DFT results

compound  symmetry  case  method  remark  result
VMo2NbS8  Cm  neutral Mo vacancy (site 2 of 2), 24-atom cell  rVV10  doubtful: the cell, or its vacuum, may be too small for this result  mean outward relaxation of the nearest neighbours around the defect 0.118 Å; maximum change in position of a host atom 0.662 Å
ordered In₀.₈Al₀.₂P₀.₂As₀.₈ (100) surface  I4̄m2  4.2 Å slab  PET-MAD-S 1.6 (machine-learned potential)  -  surface energy 0.54 J/m^2
La3YSb4  Cmmm  neutral Y vacancy, 32-atom cell  r2SCAN  -  mean outward relaxation of the nearest neighbours around the defect 0.122 Å; maximum change in position of a host atom 0.146 Å
CrRhNi₂  P4/mmm  -  OFR2  -  density of states N(E) averaged over approximately EF ± 0.4 eV 1.191 states/eV per atom; spin polarization P close to the Fermi level 48.18 %; maximum atom-resolved spin moment 2.145 Bohr magnetons
K₂MgC₂O₆  R3̄m  Al_C defect, 1 in every 8 substituted  r2SCAN+D3(BJ)  doubtful: the moment doesn't fit the electron count, so bands are partly filled on this k-mesh  net spin magnetic moment per cell 0.794 Bohr magnetons; maximum atom-resolved spin moment 0.143 Bohr magnetons
Hf2Ti3CN4  I4mm  (110) surface, 8.7 Å film  HSE06  -  work function 2.45 eV
TiSnS3Se  Cm  sheet, 1 layer  LDA  -  density of states N(E) averaged over approximately EF ± 0.2 eV 0.229 states/eV per atom
CaMg₄Rh  Pmma  -  LAK  -  density of states N(E) averaged over approximately EF ± 0.4 eV 0.495 states/eV per atom
Ti2Se3  P21/m  -  r2SCAN+D3(BJ)  -  formation energy from the elements -1.37 eV/atom
La₃FeC₃  Cmcm  -  HSE12s  -  density of states N(E) averaged over approximately EF ± 0.4 eV 0.323 states/eV per atom; spin polarization P close to the Fermi level 19.57 %; maximum atom-resolved spin moment 2.200 Bohr magnetons
permingeatite (Cu₃SbSe₄)  -  Ir_Sb defect, 1 in every 4 substituted  r2SCAN  -  lattice parameter along the a axis 5.614 Å; lattice parameter c 11.21 Å; avg. dopant–NN distance (4 neighbors) 2.377 Å; relative change in volume per atom -2.486 %
CsYTe₂  Cmcm  -  HSE06  -  calculated energy band gap 2.06 eV
MgAsP  Pna2₁  -  r2SCAN  -  hole effective mass (harmonic mean over directions) 0.918 m0; polycrystalline shear modulus in the Voigt-Reuss-Hill approximation 22.10 GPa; Young's modulus (Voigt–Reuss–Hill average) 58.24 GPa; energy of mixing ΔE_mix (reference states: MgP₂ and MgAs₂, both in space group Pna21) 22.89 meV atom⁻¹; isotropic Poisson ratio (VRH) 0.318; isotropic aggregate VP 5.357 km s⁻¹
Mn2Zn5Ga  Pbam  In substituting for Ga, 1 in 4  PBEsol+DMFT  -  highest long-lived on-site d-electron moment in the paramagnetic (PM) phase 2.346 Bohr magnetons; max. d-shell μ_inst 2.788 Bohr magnetons
YHf₄Ru₅ (110) surface  P4/mmm  6.9 Å slab  LDA  -  density of states N(E) averaged over approximately EF ± 0.2 eV 0.936 states/eV per atom
GeAs₂Te₄  R3̄m  atomically thin sheet, 2-layer slab  HSE06  -  calculated lowest direct bandgap 0.710 eV; hole effective mass (harmonic mean over directions) 0.200 m0
SrMgGe (100) surface  Pnma  3.9 Å slab  SCAN  doubtful  work function 3.04 eV
InS  Pnnm  Zr substituting for In, 1 in 16  r2SCAN  doubtful  ΔE_sub -0.68 eV
CaPd6Bi  P4/mmm  -  MS-B86bl  -  density of states N(E) averaged over approximately EF ± 0.4 eV 0.579 states/eV per atom
ordered Ge₀.₆₂₅Si₀.₃₇₅  Pm  Bi_Si defect (site 2 of 3), 1 in every 24 substituted  HSE06  -  calculated largest spacing between adjacent energy levels near the Fermi level 0.539 eV; calculated energy separation between the highest filled and lowest empty states 0.000 eV
TaTi₂Si₃  P2/m  V_Si× defect (next to 4 Si, 4 Ta and 4 Ti), calculated in a cell of 36 atoms  HSE06  -  density of states N(E) averaged over approximately EF ± 0.4 eV 0.422 states/eV per atom
SrPd₂Bi₂  P1̄  Ge_Bi defect (5-fold site), 1 in every 12 substituted  r2SCAN  -  density of states N(E) averaged over approximately EF ± 0.4 eV 0.450 states/eV per atom
KAg₂PSe₄ (100) surface  I4̄2m  3.4 Å slab  r2SCAN  -  surface energy 0.19 J/m^2
Sr₃Fe₂SnO₉  P3̄  Sn_Fe× defect, calculated in a cell of 45 atoms  PBEsol+DMFT  -  highest long-lived on-site d-electron moment in the paramagnetic (PM) phase 3.889 Bohr magnetons; max. d-shell μ_inst 4.026 Bohr magnetons
copper(I) tetracyanoborate  P4̄3m  Cl_C defect, 1 in every 16 substituted  r2SCAN  -  net spin magnetic moment per cell 1 Bohr magnetons; maximum atom-resolved spin moment 0.548 Bohr magnetons
Au₄Al₃ (110) surface  I4/mmm  12.2 Å slab  r2SCAN  -  work function 4.69 eV
Co₂Cu₅  Immm  -  r2SCAN  -  magnetic moment per atom 0.54 μB per atom
CaZrP₂ (112̄0) surface  R3m  7.6 Å slab  r2SCAN  -  mean nearest-neighbour distance 2.593 Å; film thickness t from the outermost nuclear positions 5.991 Å; minimum nearest-neighbour distance 2.479 Å
ordered GeS₀.₂₅Se₀.₇₅  -  B_Ge defect (site 3 of 4) in a sheet, 1 in every 16 substituted  HSE06  -  conduction band minimum below the vacuum level 3.46 eV
strontium yttrate  Fd3̄m  -  BLYP  -  hole effective mass (harmonic mean over directions) 1.579 m0
ZrNb₄CrC₆  P2/m  Zr_Nb× defect (site 2 of 2), calculated in a cell of 24 atoms  PBEsol  not the ground state  mean outward relaxation of the nearest neighbours around the defect 0.037 Å; maximum change in position of a host atom 0.043 Å
TaMoTe₄  -  I_Te defect (site 2 of 4) in a sheet, 1 in every 24 substituted  PET-OMat-S (machine-learned potential)  -  ΔE_sub 0.05 eV